Computed values

Task: estimate the r2SCAN+rVV10 result for FrK2At3 (P-3m1, no. 164).
Answer: principal EFG component Vzz at the Fr site -10.2 ×10²¹ V/m², francium electric field gradient (EFG) asymmetry parameter 0.00, principal EFG component Vzz at the K site 0.25 ×10²¹ V/m², potassium electric field gradient (EFG) asymmetry parameter 0.00, magnitude of CQ(K) 0.370 MHz and K NQR frequency ν_NQR (highest line) 0.185 MHz

Q: What does DFT-HSE06 give for Nb2VTe2Se4 (P3m1, no. 156)?
A: The theoretical band gap is 0.0 eV.

Q: What does DFT-r2SCAN give for Y6Rh5Ga (Immm, no. 71)?
A: The average Bader volume of Y is 14.9 Å^3, the average Bader volume of Rh is 26.3 Å^3 and the average Bader volume of Ga is 24.2 Å^3.

Task: estimate the r2SCAN+rVV10 result for SrPoS3 (Pna2_1, no. 33).
Answer: average Bader charge of Sr 1.57 e, average Bader charge of Po 1.46 e and average Bader charge of S -1.01 e

Task: estimate the DFT-r2SCAN result for Hf2NbRh (P4/mmm, no. 123).
Answer: modulus of rigidity 46.0 GPa, Young's modulus of elasticity 126 GPa, Poisson's ratio σ 0.37, density 12.4 g/cm^3, B 155 GPa and universal elastic anisotropy (AU) 3.5

Task: estimate the r2SCAN+U result for K3USi2O8 (P-3m1, no. 164).
Answer: Js 0.052 T

Q: What does DFT-HSE06 give for SrCd3Ti4O12 (Im-3, no. 204)?
A: The theoretical smallest direct gap is 3.60 eV and the theoretical energy gap including spin-orbit interaction is 3.59 eV.

Task: estimate the r2SCAN+rVV10 result for Ba2CdAsP (Cmc2_1, no. 36).
Answer: energy above the convex hull 6 meV/atom, cohesion energy 3.60 eV atom⁻¹ and density 5.25 g/cm^3